Computed values

With PBEsol ΔSCF on r2SCAN+rVV10 geometries, we obtain for a C atom (in a molecule with no bond to the surface; bonded to 3 H and N; one of 8 alike) of intact adsorbed Zr(NMe2)4 on NH$_{2}$- and NH-covered beta-phase Si$_{3}$N$_{4}$(0001) (6.0 and 6.0 per nm², respectively) (coverage 0.67 per nm²) (remark: not checked against measurements) a ΔBE C 1s vs. isolated Zr(NMe2)4 molecule (C bonded to 3 H and N, 8-atom average) of -1.04 eV.
Calculations on a C atom (in C7H7O; bonded to H and 2 C; one of 5 alike) of reacted benzaldehyde (turned into C7H7O (with H from the slab, on Si)) on H-terminated Si(100)-(2×1) (one H per dimer atom) (coverage 0.85 per nm²) with PBEsol ΔSCF on r2SCAN+rVV10 geometries (remark: not checked against measurements; other products may be lower) yield a core-level C 1s binding-energy shift (relative to C bonded to H and 2 C in gaseous benzaldehyde, a mean over 5 such atoms) of -1.67 eV.
Calculations on a C atom (in C3H9OSi; bonded to 3 H and C) of the adsorbed product of the step O-H* + SiHMe(OEt)2 → O-SiHMe(OEt)* + EtOH on OH-terminated amorphous SiO$_{2}$ (4.1 OH nm⁻²) (coverage 0.69 per nm²) with HSE06 ΔSCF on r2SCAN+rVV10 geometries (remark: not checked against measurements; one small patch, and a learned potential made the glass; the surface is metastable, as it has a lower form; the product may have lower forms) yield a core-level C 1s binding-energy shift (relative to C bonded to 3 H and C in gaseous SiHMe(OEt)2) of -0.16 eV.
Calculations on a C atom (in C4F5; bonded to 2 C and F) of reacted hexafluorobutadiene (split into C4F5 (on O) and F (on Hf)) on aminated m-HfO$_{2}$(001) (3.8 μ-NH$_{2}$ nm⁻², 3.8 μ-OH nm⁻²) (coverage 0.95 per nm²) with PBEsol ΔSCF on r2SCAN+rVV10 geometries (remark: not checked against measurements; the surface is metastable, as it has a lower form; other products may be lower) yield a C 1s CLS vs. gaseous C$_{4}$F$_{6}$ (C bonded to 2 C and F) of -2.34 eV.
With PBEsol ΔSCF on HSE06 geometries, we obtain for a C atom (bonded to 1 C at 1.65 Å and 3 Si at 1.92 to 1.94 Å; bonded to the added C; 3.8 Å into the 4H-SiC from the interface) at C on Si's site (charge 0; 3.7 Å into the 4H-SiC from the interface) in a stack of nitrided 4H-SiC(11$\bar{2}$0)/SiO$_{2}$ stack (remark: atoms' shifts narrowly missed their lab check; one small model of the interface) a ΔE$_{B}$(C 1s) relative to the same atom in the defect-free system of 0.63 eV, an initial-state term of ΔE$_{B}$(C 1s) relative to the same atom in the defect-free model of 0.73 eV and a final-state (screening) contribution to the C 1s binding energy shift relative to the same atom in the defect-free structure of -0.10 eV.
With r2SCAN ΔSCF on r2SCAN+rVV10 geometries, we obtain for a C atom (bonded to 3 H and C; 3.7 Å above the adsorbate-free surface's top heavy atom) of intact adsorbed iPrOH on bare NiAl(110) surface (coverage 1.08 per nm²) (remark: not checked against measurements; the hole is probably overscreened in this small cell) a core-level C 1s binding-energy shift (relative to C bonded to 3 H and C in gaseous iPrOH, a mean over 2 such atoms, after adding the adsorbate-free surface's work function) of -0.35 eV and a final-state (screening) part of the C 1s shift (relative to C bonded to 3 H and C in gaseous iPrOH, a mean over 2 such atoms, after adding the adsorbate-free surface's work function) of -1.67 eV.
Calculations on a C atom (in C4H12HfN2; bonded to 3 H and N; C-N 1.46 Å; one of 3 alike) of the adsorbed product of the step Hf(NMe2)3* → Hf(NMe2)2* + NMe2* (earlier: Hf(NMe2)4 dissociates at its bond to NMe2) on bare TiN(100) (coverage 0.86 per nm²) with RPBE ΔSCF on r2SCAN+rVV10 geometries (remark: not checked against measurements; the program warned about the relaxation's electronic state; the product may have lower forms) yield a core-level C 1s binding-energy shift (relative to C bonded to 3 H and N in gaseous Hf(NMe2)4, a mean over 8 such atoms, after adding the adsorbate-free surface's work function) of -1.88 eV.
Calculations on a C atom (bonded to 3 H and C; one of 4 alike) of intact adsorbed Zr(NEtMe)4 on hydroxylated monoclinic ZrO$_{2}$($\bar{1}$11) surface (4.5 bridging OH/nm²) (coverage 0.75 per nm²) with PBEsol ΔSCF on r2SCAN+rVV10 geometries (remark: not checked against measurements; a bond of the surface opens) yield a C 1s BE shift relative to C bonded to 3 H and C in isolated gas-phase TEMAZ of -0.70 eV.
Calculations on a C atom (bonded to 2 F, and to N and Al of the surface) of intact adsorbed CF2 on bare AlN(10$\bar{1}$0) surface (coverage 1.08 per nm²) with HSE06 ΔSCF on r2SCAN+rVV10 geometries (remark: not checked against measurements; at best metastable, as a reacted form is lower) yield a C 1s core-level shift with respect to C bound to 2 F atoms in gaseous CF$_{2}$ of -5.25 eV.
Calculations on a C atom (bonded to H and 2 C) of intact adsorbed hexafluoroacetylacetone (enol) on unpassivated germanium (100) in the p(2×2) tilted-dimer structure (coverage 0.78 per nm²) with r2SCAN ΔSCF on r2SCAN+rVV10 geometries (remark: not checked against measurements) yield a C 1s CLS (ref. C bonded to H and 2 C in Hhfac gas) of -2.48 eV, an initial-state part of the C 1s shift (relative to C bonded to H and 2 C in gaseous Hhfac) of -0.43 eV and a final-state (screening) part of the C 1s shift (relative to C bonded to H and 2 C in gaseous Hhfac) of -2.05 eV.
With r2SCAN ΔSCF on r2SCAN+rVV10 geometries, we obtain for a C atom (in C5HF6O2; bonded to O and 2 C, and to Ta of the surface; one of 2 alike) of reacted hexafluoroacetylacetone (enol) (split into C5HF6O2 (on Ta) and H (on Ta)) on bare θ-TaN(0001), ending in Ta (coverage 1.12 per nm²) (remark: not checked against measurements; the surface is metastable, as it has a lower form; other products may be lower) a core-level C 1s binding-energy shift (relative to C bonded to O and 2 C in gaseous Hhfac, a mean over 2 such atoms, after adding the adsorbate-free surface's work function) of -4.06 eV, an initial-state part of the C 1s shift (relative to C bonded to O and 2 C in gaseous Hhfac, a mean over 2 such atoms, after adding the adsorbate-free surface's work function) of -0.91 eV and a final-state (screening) part of the C 1s shift (relative to C bonded to O and 2 C in gaseous Hhfac, a mean over 2 such atoms, after adding the adsorbate-free surface's work function) of -3.15 eV.
With r2SCAN ΔSCF on r2SCAN+rVV10 geometries, we obtain for a C atom (in CH3AlCl; bonded to 3 H and Al) of reacted AlMe2Cl (split into CH3AlCl (on Ga and O) and CH3 (on Ga)) on bare (010)-oriented β-Ga$_{2}$O$_{3}$ surface (coverage 0.73 per nm²) (remark: not checked against measurements; the surface is metastable, as it has a lower form; other products may be lower) a C 1s core-electron binding energy shift (ΔCEBE) relative to C attached to 3 H and Al in an isolated (CH3)2AlCl molecule of -0.61 eV, an initial-state C 1s core-level binding-energy shift (reference: C bonded to 3 H and Al in gaseous AlMe2Cl) of 0.37 eV and a final-state part of the C 1s binding-energy shift vs. C bonded to 3 H and Al in gas-phase AlMe2Cl of -0.98 eV.